DFT results

Calculations on a Ga vacancy near the interface of pseudomorphic Al0.25Ga0.75N on GaN(0001) (4.2 Å into the Al0.25Ga0.75N from interface 1, the Ga face, (0001), of GaN against Al0.25Ga0.75N, at a site bonded to 4 N) with DFT-HSE06 (remark: one site in one model; a metastable level; a broken-symmetry spin state; this method missed its lab check) yield a Franck–Condon (vertical) charge transition level, +1 → 0, above the GaN valence band edge of 1.06 eV, a relaxation energy after the vertical transition from charge +1 to 0 of 0.36 eV, a Franck–Condon (vertical) charge transition level, 0 → +1, above the GaN valence band edge of 0.34 eV, a relaxation energy after the vertical transition from charge 0 to +1 of 0.35 eV and a ΔQ (+1/0) of 1.4 amu^½ Å.

With DFT-HSE06, we obtain for an N vacancy near the interface of Si3N4 on the polar faces of GaN (2.2 Å into the amorphous Si3N4 from interface 2, the N face, (000-1), of GaN against Si3N4, at a site bonded to 3 Si) (remark: one site in one model; a metastable level; a nearby site is lower; a lower state of another sort isn't counted; its rebonding leaves an atom further out short of a bond; not converged with the cell's size; this method missed its lab check; includes rebonding) a Franck–Condon (vertical) charge transition level, +3 → +2, above the GaN valence band edge of 3.57 eV, a relaxation energy after the vertical transition from charge +3 to +2 of 1.86 eV, a Franck–Condon (vertical) charge transition level, +2 → +3, above the GaN valence band edge of 0.07 eV, a relaxation energy after the vertical transition from charge +2 to +3 of 1.64 eV and a ΔQ (+3/+2) of 3.6 amu^½ Å.

With DFT-HSE06, we obtain for V_Ga near the Al2SiO5/(0001)-oriented GaN interface (6.1 Å inside GaN from its Ga-polar (0001) interface with Al2SiO5 (interface 1), bonded to 4 N) (remark: one site in one model; the defect moves or rebonds away from this site; not converged with the cell's size; this method missed its lab check) a Franck–Condon (vertical) charge transition level, +4 → +3, above the GaN valence band edge of 0.80 eV, a relaxation energy after the vertical transition from charge +4 to +3 of 0.71 eV, a Franck–Condon (vertical) charge transition level, +3 → +4, above the GaN valence band edge of -0.60 eV, a relaxation energy after the vertical transition from charge +3 to +4 of 0.70 eV and a ΔQ (+4/+3) of 2.2 amu^½ Å.

With DFT-HSE06, we obtain for an N vacancy near the interface of SiO2 on the polar faces of GaN (0.7 Å into the GaN from interface 2, the N face, (000-1), of GaN against SiO2, at a site bonded to 3 Ga + 1 Si) (remark: one site in one model; a metastable level; the defect moves or rebonds away from this site; this method missed its lab check; includes rebonding) a Franck–Condon (vertical) charge transition level, +2 → +1, above the GaN valence band edge of 2.74 eV, a relaxation energy after the vertical transition from charge +2 to +1 of 2.44 eV and a ΔQ (+2/+1) of 8.7 amu^½ Å.